{"formula": "PtCu₄", "case": "film with its surfaces parallel to the (001) planes, thickness t ≈ 7 Å", "xc": "HSEsol", "work function [eV]": 4.8}
{"formula": "ScNiP (010) surface", "sg": "Pnma, No. 62", "case": "film thickness 3.7 Å", "xc": "PBEsol", "work function [eV]": 3.6}
{"formula": "Fe₃PtNi₃ (100) surface", "sg": "I4mm, No. 107", "case": "film thickness 3.8 Å", "xc": "HSE06", "remark": "doubtful: the cell's symmetry or starting geometry may have kept it from a lower structure", "work function [eV]": 3.9}
{"formula": "LuHCl", "case": "V_Cl⁰ center in a sheet, 24 atoms/cell", "xc": "vdW-DF2", "remark": "doubtful", "work function [eV]": 4.1}
{"formula": "TaPd₂ (100) surface", "sg": "Immm, No. 71", "case": "film thickness 4.3 Å", "xc": "HSE06", "remark": "doubtful", "work function [eV]": 4.5}
{"formula": "Ti₄MoCo₃ (110) surface", "sg": "P4/mmm, No. 123", "case": "film thickness 10.7 Å", "xc": "HSE12", "work function [eV]": 4.4}
{"formula": "Fe₄Pd₅ (100) surface", "sg": "I4/mmm, No. 139", "case": "film thickness 8.0 Å", "xc": "PBEsol", "work function [eV]": 4.7}
{"formula": "Zr₂PtGe (010) surface", "sg": "P2₁/m, No. 11", "case": "film thickness 7.8 Å", "xc": "HISS", "work function [eV]": 3.8}
{"formula": "YRh₂B₂C", "case": "film with its surfaces parallel to the (100) planes, thickness t ≈ 8 Å", "xc": "r2SCAN", "work function [eV]": 4.4}
{"formula": "Ni₃Sb₂As₂ (010) surface", "sg": "P2₁/c, No. 14", "case": "film thickness 9.5 Å", "xc": "HSE06", "work function [eV]": 4.8}
{"formula": "Ag₂GaAl₆ (100) surface", "sg": "C2/m, No. 12", "case": "film thickness 12.7 Å", "xc": "r2SCAN", "work function [eV]": 4.1}
{"formula": "Ir3Co4", "sg": "R-3m", "case": "(11-20) surface, 5.2 Å film", "xc": "LDA", "work function [eV]": 4.7}
{"formula": "MgY₂Cu₂ (100) surface", "sg": "P4/mbm, No. 127", "case": "film thickness 7.6 Å", "xc": "r2SCAN", "work function [eV]": 3.3}
{"formula": "TiMo₂ (0001) surface", "sg": "P3̄m1, No. 164", "case": "film thickness 8.3 Å", "xc": "r²SCAN+rVV10+SOC", "work function [eV]": 3.9}
{"formula": "Sr2Pt2In", "sg": "C2/c", "case": "(010) surface, 5.9 Å film", "xc": "vdW-DF2", "work function [eV]": 2.4}
{"formula": "Ir₂In₃ (0001) surface", "sg": "P3̄m1, No. 164", "case": "film thickness 22.0 Å", "xc": "HSE06", "work function [eV]": 4.2}